Simulation summary

tetragonal (P4mm) KNbO₃(001) sandwiched between short-circuited Fe(001) electrodes, 17 cation planes thick, ending in NbO2, bcc Fe strained to fit the film, abrupt single-domain model, planes counted from the interface that the polarization points away from | r²SCAN+rVV10 (remark: not checked against measurements) | out-of-plane polar displacement of cations relative to anions in cation layer 1 0.07 Å | out-of-plane polar displacement of cations relative to anions in cation layer 2 0.08 Å | out-of-plane polar displacement of cations relative to anions in cation layer 3 0.09 Å | out-of-plane polar displacement of cations relative to anions in cation layer 4 0.06 Å | out-of-plane polar displacement of cations relative to anions in cation layer 5 0.09 Å | out-of-plane polar displacement of cations relative to anions in cation layer 6 0.05 Å
tetragonal (P4mm) PbZr₀.₅Ti₀.₅O₃(001) sandwiched between short-circuited Cu(001) electrodes, 16 cation planes thick, ending in (Zr,Ti)O2 below and PbO above, ordered alloy, fcc Cu strained to fit the film, single domain, polarized toward the top interface, planes counted from the interface that the polarization points away from | r²SCAN+rVV10 (remark: not checked against measurements) | out-of-plane polar displacement of cations relative to anions in cation layer 1 0.37 Å | out-of-plane polar displacement of cations relative to anions in cation layer 2 0.43 Å | out-of-plane polar displacement of cations relative to anions in cation layer 3 0.35 Å | out-of-plane polar displacement of cations relative to anions in cation layer 4 0.46 Å | out-of-plane polar displacement of cations relative to anions in cation layer 5 0.35 Å | out-of-plane polar displacement of cations relative to anions in cation layer 6 0.47 Å
wurtzite-phase Al₀.₈₆B₀.₁₄N(0001) layer between two aluminum (111) contacts held at the same potential, 8 cation planes thick, ordered alloy with zigzag chains of the rarer cation, fcc Al strained to fit the film, abrupt single-domain model, planes counted from the interface that the polarization points away from | r²SCAN+rVV10 (remark: not checked against measurements; the electrode is strained by up to 5.2%; an electrode reconstructed) | out-of-plane polar displacement of cations relative to anions in cation layer 1 0.55 Å | out-of-plane polar displacement of cations relative to anions in cation layer 2 0.56 Å | out-of-plane polar displacement of cations relative to anions in cation layer 3 0.56 Å | out-of-plane polar displacement of cations relative to anions in cation layer 4 0.56 Å | out-of-plane polar displacement of cations relative to anions in cation layer 5 0.56 Å | out-of-plane polar displacement of cations relative to anions in cation layer 6 0.56 Å
a shorted capacitor of wurtzite Ga0.67Sc0.33N (0001) between Si-ended CoSi2(111) electrodes, 8 cation planes thick, ordered alloy with zigzag chains of the rarer cation, fluorite-type CoSi2 strained to fit the film, abrupt single-domain model, planes counted from the interface that the polarization points away from | r²SCAN+rVV10 (remark: not checked against measurements) | out-of-plane polar displacement of cations relative to anions in cation layer 1 0.59 Å | out-of-plane polar displacement of cations relative to anions in cation layer 2 0.60 Å | out-of-plane polar displacement of cations relative to anions in cation layer 3 0.60 Å | out-of-plane polar displacement of cations relative to anions in cation layer 4 0.60 Å | out-of-plane polar displacement of cations relative to anions in cation layer 5 0.60 Å | out-of-plane polar displacement of cations relative to anions in cation layer 6 0.60 Å
tetragonal P4mm KNbO₃(001) slab between two Ni-terminated NiAl(001) contacts held at the same potential, 16 cation planes thick, ending in NbO2 below and KO above, CsCl-type NiAl strained to fit the film, abrupt single-domain model, polarized toward the top interface, reached by spontaneous reversal from the opposite polarity, planes counted from the interface that the polarization points away from | r²SCAN+rVV10 (remark: not checked against measurements) | out-of-plane polar displacement of cations relative to anions in cation layer 1 0.09 Å | out-of-plane polar displacement of cations relative to anions in cation layer 2 0.12 Å | out-of-plane polar displacement of cations relative to anions in cation layer 3 0.15 Å | out-of-plane polar displacement of cations relative to anions in cation layer 4 0.10 Å | out-of-plane polar displacement of cations relative to anions in cation layer 5 0.15 Å | out-of-plane polar displacement of cations relative to anions in cation layer 6 0.10 Å
shorted capacitor of wurtzite Al0.67Sc0.33N (0001) on Pt(111) and under Zr-ended ZrN(111), 8 cation planes thick, ordered alloy with zigzag chains of the rarer cation, fcc Pt and rock-salt ZrN strained to fit the film, abrupt single-domain model, polarized away from the top interface, planes counted from the interface that the polarization points away from | r²SCAN+rVV10 (remark: not checked against measurements) | out-of-plane polar displacement of cations relative to anions in cation layer 1 0.55 Å | out-of-plane polar displacement of cations relative to anions in cation layer 2 0.54 Å | out-of-plane polar displacement of cations relative to anions in cation layer 3 0.54 Å | out-of-plane polar displacement of cations relative to anions in cation layer 4 0.54 Å | out-of-plane polar displacement of cations relative to anions in cation layer 5 0.54 Å | out-of-plane polar displacement of cations relative to anions in cation layer 6 0.54 Å
wurtzite-phase AlN(0001) layer between two chromium (111) contacts held at the same potential, 8 cation planes thick, bcc Cr strained to fit the film, abrupt single-domain model, planes counted from the interface that the polarization points away from | r²SCAN+rVV10 (remark: not checked against measurements; an electrode reconstructed) | out-of-plane polar displacement of cations relative to anions in cation layer 1 0.59 Å | out-of-plane polar displacement of cations relative to anions in cation layer 2 0.60 Å | out-of-plane polar displacement of cations relative to anions in cation layer 3 0.59 Å | out-of-plane polar displacement of cations relative to anions in cation layer 4 0.59 Å | out-of-plane polar displacement of cations relative to anions in cation layer 5 0.59 Å | out-of-plane polar displacement of cations relative to anions in cation layer 6 0.59 Å
shorted FeCAP made of (001)-oriented Pca21 Hf₀.₅Zr₀.₅O₂ and (111)-oriented, nitrogen-terminated TiN electrodes, 8 cation planes thick, ordered alloy, rock-salt TiN strained to fit the film, abrupt single-domain model, polarization counted from cubic fluorite, with 1/2 O added for each outermost cation at its top interface, polarized away from the top interface, planes counted from the interface that the polarization points away from | r²SCAN+rVV10 (remark: not checked against measurements; an electrode reconstructed) | out-of-plane polar displacement of cations relative to anions in cation layer 1 0.23 Å | out-of-plane polar displacement of cations relative to anions in cation layer 2 0.32 Å | out-of-plane polar displacement of cations relative to anions in cation layer 3 0.33 Å | out-of-plane polar displacement of cations relative to anions in cation layer 4 0.34 Å | out-of-plane polar displacement of cations relative to anions in cation layer 5 0.35 Å | out-of-plane polar displacement of cations relative to anions in cation layer 6 0.36 Å
shorted capacitor of wurtzite Al0.67Sc0.33N (0001) on Pt(111) and under Nb-ended NbN(111), 8 cation planes thick, ordered alloy with zigzag chains of the rarer cation, fcc Pt and rock-salt NbN strained to fit the film, abrupt single-domain model, polarized away from the top interface, planes counted from the interface that the polarization points away from | r²SCAN+rVV10 (remark: not checked against measurements; the top electrode is strained by up to 5.0%) | out-of-plane polar displacement of cations relative to anions in cation layer 1 0.52 Å | out-of-plane polar displacement of cations relative to anions in cation layer 2 0.53 Å | out-of-plane polar displacement of cations relative to anions in cation layer 3 0.53 Å | out-of-plane polar displacement of cations relative to anions in cation layer 4 0.53 Å | out-of-plane polar displacement of cations relative to anions in cation layer 5 0.53 Å | out-of-plane polar displacement of cations relative to anions in cation layer 6 0.53 Å
W/o-ZrO₂/W stack in short circuit ((001)-oriented Pca2_1 film, (110)-oriented metal), 8 cation planes thick, bcc W strained to fit the film, abrupt single-domain model, polarization counted from cubic fluorite, with 1/2 O added and 1/2 H added for each outermost cation at its top interface, polarized away from the top interface, planes counted from the interface that the polarization points away from | r²SCAN+rVV10 (remark: not checked against measurements) | out-of-plane polar displacement of cations relative to anions in cation layer 1 0.32 Å | out-of-plane polar displacement of cations relative to anions in cation layer 2 0.30 Å | out-of-plane polar displacement of cations relative to anions in cation layer 3 0.31 Å | out-of-plane polar displacement of cations relative to anions in cation layer 4 0.31 Å | out-of-plane polar displacement of cations relative to anions in cation layer 5 0.32 Å | out-of-plane polar displacement of cations relative to anions in cation layer 6 0.32 Å
shorted parallel-plate capacitor made of (0001)-oriented WZ Zn₀.₆₇Mg₀.₃₃O and (111)-oriented, titanium-terminated TiC electrodes, 8 cation planes thick, ordered alloy with zigzag chains of the rarer cation, rock-salt TiC strained to fit the film, single domain, planes counted from the interface that the polarization points away from | r²SCAN+rVV10 (remark: not checked against measurements; the electrode is strained by up to 6.1%; an interface reacted) | out-of-plane polar displacement of cations relative to anions in cation layer 1 0.68 Å | out-of-plane polar displacement of cations relative to anions in cation layer 2 0.67 Å | out-of-plane polar displacement of cations relative to anions in cation layer 3 0.65 Å | out-of-plane polar displacement of cations relative to anions in cation layer 4 0.64 Å | out-of-plane polar displacement of cations relative to anions in cation layer 5 0.63 Å | out-of-plane polar displacement of cations relative to anions in cation layer 6 0.62 Å